scalar-relativistic Hartree-Fock predicts that an isolated neutral K–Cd atom pair (most stable electronic state found, E = 0 for the dissociated atoms) (remark: not checked against measurements) has an interaction energy at a separation of 0.25 Å of 9524.8 eV, an interaction energy at a separation of 0.3 Å of 6367.8 eV, an interaction energy at a separation of 0.35 Å of 4308.9 eV, an interaction energy at a separation of 0.4 Å of 3021.4 eV, an interaction energy at a separation of 0.45 Å of 2190.0 eV and an interaction energy at a separation of 0.5 Å of 1630.8 eV.

r²SCAN+rVV10//rev-vdW-DF2 gives the reaction Mo(s) + MoO2Br2(g) → MoBr2(s) + MoO2(s) (remark: this method missed its lab check, putting depositions too far uphill) an electronic contribution to the reaction energy of -2.97 eV, a reaction Gibbs energy at 200 °C with all gaseous species at partial pressures of 1 bar of -1.77 eV, a reaction Gibbs energy at 300 °C with all gaseous species at partial pressures of 1 bar of -1.53 eV and a reaction Gibbs energy at 400 °C with all gaseous species at partial pressures of 1 bar of -1.30 eV.

LAK on r²SCAN geometries predicts that a Ga atom (bonded to 4 O; 3.76 Å from the defect) at an O vacancy holding one H (charge -1; as H on metal; the missing O was bonded to 3 Ga; nearest metals In at 1.6 Å, Zn at 1.7 Å, In at 2.6 Å, Ga at 2.7 Å and Zn at 3.9 Å) in amorphous In-Ga-Zn oxide (In:Ga:Zn = 1:2:1) (remark: such values missed their lab check; a learned potential made the glass; metals trap two of the electrons, and in HSE06 such forms are almost never as stable as charge +1; the sign means little, as η is near 1) has a ⁷¹Ga C_Q of 17.7 MHz.

a collision-limit estimate on PBE0-D3(BJ) gives the gas-phase reaction ZnMe(dmp) → ZnMe + dmp (dmp: 3-dimethylaminopropyl) (remark: not checked against measurements) an upper-bound log10 k(p→∞) at 200 °C, with k in s⁻¹ of -14.5, an upper-bound log10 k(p→∞) at 300 °C, with k in s⁻¹ of -8.5 and an upper-bound log10 k(p→∞) at 400 °C, with k in s⁻¹ of -4.3.

r²SCAN ΔSCF predicts that an O atom (neighbours Ga at 1.86 Å (which has 4 O), Zn at 1.95 Å (4 O), In at 2.13 Å (6 O); 1.99 Å from the defect) at an O vacancy (charge +2; the missing O was bonded to 2 Ga and 1 Zn; nearest metals Ga at 2.1 Å, Zn at 2.2 Å, Ga at 2.6 Å, Zn at 3.0 Å and In at 3.2 Å) in amorphous InGaZnO4 (remark: not checked against measurements; a learned potential made the glass; without the cell's charged background, about 0.2 eV higher per unit of positive charge) has an O 1s core-level binding energy shift relative to the O average in the defect-free film of 0.28 eV.

RPBE//rev-vdW-DF2 gives SiCl3* → SiCl2* + Cl* on Ir(111) an activation energy from the adsorbed reactant of 0.53 eV.

ωB97M(2)//PBE0-D3(BJ) gives the gas-phase reaction ZnH(NMe2) → ZnH2 + MeN=CH2 (remark: not checked against measurements) an enthalpy of activation, ΔH‡, at T = 298 K for one step of 176.3 kJ mol⁻¹.

r²SCAN+rVV10 on r²SCAN geometries gives interstitial Rh in amorphous SiO2 (charge q = 0, average of all cells) (remark: not checked against measurements; a learned potential made the glass) a migration barrier over 10 Å from the lowest-energy site of 1.17 eV.

r²SCAN+rVV10 predicts that layered hexagonal (held flat) GaN with In on 33.3% of the cation sites (clamped to the wurtzite phase's (0001) plane at +1% biaxial strain, one quasi-random Ga32In16N48 cell) (remark: the same calculation in HSE06 missed its lab check) has a theoretical E_gap (counting any defect levels) of 1.50 eV.

rev-vdW-DF2 predicts that the reaction SiF2N(CH3)2* → SiFN(CH3)2* + F* on Si-terminated C49-TiSi2(021) (axes a < c < b) (remark: not checked against measurements) has an energy change of the surface reaction, each species adsorbed on its own of 0.08 eV.

optB88-vdW//rev-vdW-DF2 gives the reaction Mo((CH3)3CN)2(C2H5)Cl* → Mo((CH3)3CN)2(C2H4)Cl* + H* on Mo(110) (remark: the same calculation in rev-vdW-DF2 missed its lab check; a bond is so stretched that an adsorbate may be little more than its pieces) an activation energy from the adsorbed reactant of 0.64 eV.

binary-encounter-Bethe (BEB) theory on Hartree-Fock orbitals with an ωB97M-V threshold gives gaseous PF5 (name: phosphorus pentafluoride) (remark: not checked against measurements; its ionization threshold is unsure) an electron-impact total ionization cross section (TICS) at 500 eV of 4.39 Å² and an electron-impact total ionization cross section (TICS) at 1000 eV of 2.84 Å².

LC-ωPBE-D3(BJ)/SMD//B3LYP-D4 gives acid hydrolysis of the Hf–N bond by aqueous H3O⁺ in the Hf(OH)3-NHHf(OH)3 cluster model of an oxidized hafnium nitride surface (1 M etchant, +3 explicit H2O, hydrolytic cleavage) (remark: this method missed its lab check; rough, as its top isn't a saddle; the metal has fewer neighbors than in many solids, so may react far more easily than its film; the metal may hold too few waters; ωB97M-V's barriers on metals are below measured ones; forms with a further bridge, which can be much lower, were left out) a maximum Gibbs energy rise from the reactants or any minimum to a later transition state at 25 °C of 59.4 kJ mol⁻¹ and a log10 of the per-bond transition state theory rate in s⁻¹ at 25 °C in 1 M etchant of 2.4.

PBEsol + Landauer transport gives B at the symmetric tilt GB in hcp Ru with boundary plane (11-23) and tilt axis [1-100] (interstitial solute, 3.63×10¹⁴ atoms/cm²) (remark: the same calculation in r2SCAN missed its lab check on pure metals' clean boundaries; may not be converged) a RA_doped − RA_clean of 0.031 fΩ m², a RA of 0.678 fΩ m², a mean probability of electron backscattering at the interface of 54.0 % and a G/A (Landauer) of 0.7964 ×10¹⁵ S/m².

r²SCAN+rVV10 gives the reaction Hf-O + HF → Hf-F + H-O of one molecule with one Hf-O bond in amorphous HfAl2O5 (at one 2.12 Å bond picked for a low transition state, with the attacked Hf bonded to 6 O, and the leaving O to 2 Al and 1 Hf at angles of 100° and 106° to the bond) (remark: this method missed its lab check on reaction energies; a learned potential made the glass; the search is unsure in glasses with a metal; the molecule falls apart with no barrier; the attacked bond doesn't fully break) a Gibbs free energy of reaction at 25 °C with each gas at 1 bar of -0.16 eV, a Gibbs free energy of reaction at 400 °C with each gas at 1 bar of 0.42 eV and a Gibbs free energy of reaction at 900 °C with each gas at 1 bar of 1.17 eV.

PBE0-D3(BJ)//ωB97X-D3(BJ) predicts that the gas-phase dissociative ionization e⁻ + AuMe(PH3) → Au(PH3)⁺ + CH3 + 2 e⁻ (remark: not checked against measurements) has a 0 K thermochemical threshold energy of 9.71 eV.

HSE06 on r²SCAN+rVV10 geometries predicts that P21/c Hf0.5Zr0.5O2 with 6.25% of the cations replaced by Sc and 6.25% by Ta (0 GPa, Hf14Zr14Sc2Ta2O64 quasirandom supercell, single configuration) (remark: not checked against measurements) has a highest occupied energy level vs. that of the polar Pca2_1 polymorph, aligned on the anions of 0.02 eV and a conduction band edge relative to that of the polar Pca21 phase, with levels aligned at the anions of -0.18 eV.

r²SCAN-D4/SMD//B3LYP-D4 with 12 explicit outer waters predicts that aqueous complex formation ([Mg(H2O)6]^2+ + C4H4O6^2- = [Mg(C4H4O6)(H2O)5] + H2O) (ligand, in any protonation state: L-tartrate) (remark: the same calculation in ωB97M-V/SMD missed its lab check; the method's mean absolute error on like measurements is 1.9 log units) has a log10 K_assoc at T = 25 °C of 6.0.

RPBE//rev-vdW-DF2 predicts that atomic Cl adsorbate/Rh(111) system (remark: the same calculation in rev-vdW-DF2 missed its lab check) has an adsorption energy E_ads (negative = bound) of -2.95 eV and a ΔE_form (ref. HCl(g) and H2(g)) of -0.75 eV.

HSE06 on r²SCAN+rVV10 geometries predicts that wurtzite AlN with Mg on 16.7% of the cation sites and Ta on 8.33% of the cation sites ((0001) film at +1% biaxial strain, one quasi-random Al36Mg8Ta4N48 cell) (remark: this method missed its lab check) has a theoretical E_gap (counting any defect levels) of 3.27 eV.

HSE predicts that F_O in hexagonal lanthanum sesquioxide (charge 0, spin 1/2, on the O site with 6 La at a mean 2.73 Å, about C3v symmetry, nucleus: O with 4 La at 2.32 to 2.38 Å, 2.37 Å from the atom with the most spin, mean of 3 alike) (remark: this charge is never the stable one; the defect's images may have set the spin's place) has a principal component of A(¹⁷O) with the smallest absolute value of 2.05 MHz, a ¹⁷O HFC principal value Aii (second largest in magnitude) of 2.21 MHz, a ¹⁷O principal hyperfine coupling constant (largest in magnitude) of -7.59 MHz and a core spin-polarisation contribution to A_iso(¹⁷O) of 2.10 MHz.

ωB97M-V/C-PCM//B3LYP-D4 gives the aqueous cleavage of the Si-N bond of Si(OH)3-NH2 (a cluster model of silicon nitride) by NH2O⁻ (3 further explicit waters, etchant at 1 mol/L, associative path) (remark: this method missed its lab check; ωB97M-V's Si-N barriers are far below those from measured etch rates) a maximum Gibbs energy rise from the reactants or any minimum to a later transition state at 25 °C of 42.1 kJ mol⁻¹ and a log10 of the per-bond transition state theory rate in s⁻¹ at 25 °C in 1 M etchant of 5.4.

a collision-limit estimate on ωB97M-V//PBE0-D3(BJ) with Lindemann falloff predicts that the gas-phase reaction SiH3OCH(CH3)2 → SiH3OCHCH3 + CH3 (remark: not checked against measurements) has a log k upper limit (base 10, k in s⁻¹) at 300 °C and 100 Pa N2 of -13.8.

r²SCAN+rVV10 predicts that the SnS-type SnTe monolayer (relaxed from a polar start) (remark: not checked against measurements) has an armchair lattice parameter aac of 4.605 Å, an a_zigzag of 4.501 Å, a vertical distance between the topmost and bottommost atoms of 3.04 Å, a cation off-centering along the armchair direction of 0.221 Å, an in-plane 2D electric polarization of 224 pC/m and a metal-ion effective charge averaged over its polar off-centering of 6.6 e.